Calculated properties

Nb7Fe6 (space group R-3m), (10-11) surface, 12.6 Å film / r2SCAN / surface energy: 2.66 J/m2
monoclinic CFe2Si2Zr2(100) surface (space group C2/m), 4.0 Å thick / PET-OMat-S (machine-learned potential) / surface energy: 2.70 J/m2
tetragonal OZn(110) surface (space group I4/m), 11.6 Å thick / SevenNet-l3i5 (machine-learned potential) / surface energy: 0.43 J/m2
tetragonal NSc3Si(100) surface (space group P4/mbm), 12.1 Å thick / PBEsol / surface energy: 1.57 J/m2